Q: What does HSE06 on r2SCAN geometries give for an O atom (bonded to 1 Ga and 2 Zn; to 1 Ga and 3 Zn without the defect; 2.89 Å from the defect) at an O vacancy (charge 0; the missing O was bonded to 1 Ga and 3 Zn; nearest metals Zn at 1.4 Å, Zn at 1.8 Å, Zn at 1.8 Å, Ga at 3.2 Å and Zn at 3.2 Å) in amorphous Ga-Zn oxide (Ga:Zn = 1:2) (remark: such values missed their lab check; a learned potential made the glass; includes a lasting rearrangement of the glass; the sign means little, as η is near 1)?
A: The C_Q(¹⁷O) is -3.98 MHz.

Task: estimate the binary-encounter-Bethe (BEB) theory on G0W0 levels//ωB97X-D3(BJ) result for gaseous TeMe(SH) (name: methyl(sulfanyl)tellurium) (remark: not checked against measurements).
Answer: electron energy at the peak of the ionisation cross section 58 eV

Q: What does RPBE//r2SCAN+rVV10 give for the reaction SiH2Cl* → SiH2* + Cl* (further dissociation; following SiH2Cl2 → SiH2Cl* + Cl*; the grafted Si is bonded to three Ta of the surface) on bare Ta(110) surface (1.23 nm² surface cell) (remark: not checked against measurements; its electronic state is in doubt)?
A: The activation energy Ea is 0.51 eV.

Q: What does DFT-PBEsol give for the band of the Si-O stretch of O bonded to Ir and Si (one mode per cell) at the reacting site after the step O-H* + Ir(MeCp)(chd) → O-Ir(chd)* + MeCpH (chd = 1,3-cyclohexadiene) on (101)-oriented alpha-cristobalite SiO2 with 4.9 Q3 Si-OH surface sites per nm² (cell area 1.6 nm²) (remark: such values missed their lab check in r2SCAN+rVV10; the product may have lower forms)?
A: The ω_harm is 934 cm^-1.

Q: What does PBE0-D3(BJ) on r2SCAN+rVV10 geometries give for the reaction Al-O + H2 → Al-H + H-O of one molecule with one Al-O bond in HfAl2O5 in non-crystalline form (one bond selected for low product energy, r = 1.73 Å, CN(attacked Al) = 4 O, CN(leaving O) = 3 Al, angles to the bond at the leaving atom 116° and 125°) (remark: the same calculation in r2SCAN+rVV10 missed its lab check on reaction energies; a learned potential made the glass; other bonds change too; the search is unsure in glasses with a metal; the attacked bond doesn't fully break)?
A: The E(product) − E(empty glass) − E(free molecule) is 0.45 eV.

Task: estimate the r2SCAN ΔSCF on HSE06 geometries result for a Si atom (bonded to 4 N at 1.65 to 1.80 Å; 2.8 Å from the defect's centre; 3.4 Å into the amorphous Si3N4 from the interface) at interstitial O (charge -2; 3.2 Å into the amorphous Si3N4 from the interface) in a stack of SiO2 on Si3N4 (remark: atoms' shifts narrowly missed their lab check; one small model of the interface; not converged with the cell's size; the frozen core made Si's shifts 12% too large in test molecules).
Answer: Si 2p CLS vs. mean BE inside defect-free a-Si3N4 -1.39 eV

Q: What does rev-vdW-DF2 give for the RuAl(110) slab with one I atom substituted at the Al site 4.2 Å below its Al/Ru-terminated surface?
A: The height of I relative to the top atomic plane of the clean surface is -4.20 Å, the off-center displacement of I is 0.02 Å, the closest iodine–ruthenium contact distance is 2.58 Å, the closest iodine–aluminum contact distance is 3.09 Å, the net Bader charge of I is 0.14 e and the maximum host-atom displacement Δr_max is 0.14 Å.

Task: estimate the RPBE on rescaled rev-vdW-DF2 geometries result for subsurface N interstitial in Si-terminated C49-TiSi2(021) (axes a < c < b, 1.2 N atoms/nm², most stable site up to 2.37 Å deep) (remark: the same calculation in rev-vdW-DF2 missed its lab check on pure metals; the real surface would probably be partly covered by its own adatoms).
Answer: absorption energy of N relative to NH3(g) − 3/2 H2(g) (negative = exothermic) 1.67 eV and E − E(N on surface) 1.67 eV

Q: What does HISS give for a Pb substitutional on Ga (PbGa) in beta-gallia (6-fold O-coordinated Ga site, mean distance 2.00 Å, total magnetic moment 1 μB for q = 0 and 0 μB for q = -1) (remark: one charge is never the lowest (negative U); the host also self-traps holes; such barriers missed their lab check, and real ones can be far lower)?
A: The classical thermal barrier for hole capture from the 1D configuration-coordinate model, starting charge state -1 is 1.99 eV and the Marcus barrier for hole capture in charge state -1 is 1.51 eV.

Task: estimate the HSE06 on r2SCAN geometries result for an O atom (bonded to 3 In; 2.87 Å from the defect) at an O vacancy with one H 2.8 Å away (charge -1; as H on metal; the missing O was bonded to 2 In and 2 Ga; the metals nearest to the vacant site are In at 1.8 Å, Ga at 1.9 Å, In at 2.2 Å, Ga at 2.5 Å and Ga at 3.6 Å) in In-Ga-O in the amorphous phase (In:Ga at. ratio 2:1) (remark: such values missed their lab check; a learned potential made the glass; metals trap two of the electrons, and in HSE06 such forms are almost never as stable as charge +1; includes a lasting rearrangement of the glass).
Answer: C_Q(¹⁷O) 5.10 MHz

Q: What does harmonic transition-state theory on rev-vdW-DF2 give for SiHF3(ads) → SiHF2(ads) + F(ads) on the Rh(100) surface (remark: this method missed its lab check on barriers; it probably has a faster way to split; DFT didn't follow the whole path)?
A: The log₁₀ of the forward rate constant kf (s⁻¹) at 200 °C is 4.6, the log₁₀ of the forward rate constant kf (s⁻¹) at 300 °C is 5.9, the log₁₀ of the forward rate constant kf (s⁻¹) at 400 °C is 6.8, the log10 kb (s⁻¹ per site, unit coverages) at 300 °C is 9.4 and the log₁₀ of the surface reaction probability per collision from the gas phase at 300 °C is -7.7.

Task: estimate the DFT (LDA) result for polar Pca2₁ Hf0.5Zr0.5O2 with cation-site fractions of 3.12% Mg and 6.25% Ta (zero stress, single Zr15Hf14Ta2MgO64 SQS, homogeneous polarization switching via Pbcm, O ions crossing the cation planes) (remark: not checked against measurements).
Answer: ΔEsw (switching barrier) 144.4 meV per formula unit, energy offset of the reversed-polarization state from the starting state, without dopant migration -1.0 meV per formula unit and ½ΔP on switching, c-axis component 67.3 μC/cm²

Task: estimate the PBEsol ΔSCF on HSE06 geometries result for an Al atom (bonded to 5 O at 1.75 to 1.91 Å; 2.3 Å from the defect's centre; 5.3 Å into the amorphous Al2O3 from the interface) at interstitial H (charge +1; 3.6 Å into the amorphous Al2O3 from the interface) in a stack of a-Al2O3 on a-In3GaZn2O8 (remark: atoms' shifts narrowly missed their lab check; one small model of the interface; includes a wider rearrangement of the stack; the frozen core made Al's shifts 12% off in test molecules).
Answer: Al 2p chemical shift relative to the same atom in the absence of the defect 0.82 eV, contribution of initial-state effects to the aluminum 2p XPS shift compared with the same atom without the defect 0.83 eV and final-state relaxation contribution to the Al 2p BE shift vs. the same atom with no defect -0.01 eV

Task: estimate the PBEsol on HSE06 geometries result for an O vacancy with added H (charge +3; 2.4 Å into the amorphous InGaZnO4 from the interface; nearest its centre are H at 0.0 Å, O at 1.0 Å and O at 1.9 Å) in a stack of amorphous SiO2 on an amorphous InGaZnO4 substrate (structural model 2) (remark: atoms' shifts narrowly missed their lab check; one small model of the interface; includes a wider rearrangement of the stack; an unsure alignment; atoms move off their sites; the passivant doesn't stay bonded at the defect).
Answer: defect-induced initial-state O 1s core-level shift for one atom 1.0 Å from the defect center 1.05 eV, defect-induced initial-state O 1s core-level shift for one atom 1.9 Å from the defect center 0.68 eV, defect-induced initial-state Ga 2p core-level shift for one atom 2.3 Å from the defect center 1.14 eV, defect-induced initial-state O 1s core-level shift for one atom 2.9 Å from the defect center 0.37 eV, defect-induced initial-state In 3d core-level shift for one atom 3.0 Å from the defect center 0.49 eV and defect-induced initial-state Zn 2p core-level shift for one atom 3.0 Å from the defect center 0.71 eV

Q: What does DFT (LDA) give for wurtzite AlN with Ca on 16.7% of the cation sites and Ge on 16.7% of the cation sites (stress-free, one quasi-random Al32Ca8Ge8N48 cell, uniform polarization reversal through the layered hexagonal structure) (remark: the same calculation in r2SCAN+rVV10 missed its lab check; real films switch at far lower fields)?
A: The intrinsic switching field from the maximum slope of the energy path, forward is 31.4 MV/cm and the homogeneous-switching coercive field from the path's steepest slope, backward is 30.6 MV/cm.

Task: estimate the DFT-HSE06 result for a regular Si-Si bond with added Cl near the interface of SiO2 on Si0.75Ge0.25(001) strained to Si (at a depth of 1.6 Å in the Si0.75Ge0.25 from interface 1) (remark: one site in one model; the passivant doesn't stay bonded at the defect; the defect moves or rebonds away from this site; its depth differs with its charge; this method missed its lab check).
Answer: thermodynamic charge-state transition energy (+1/0) from the valence band top of Si0.75Ge0.25 0.08 eV and thermodynamic charge-state transition energy (0/-1) from the valence band top of Si0.75Ge0.25 0.46 eV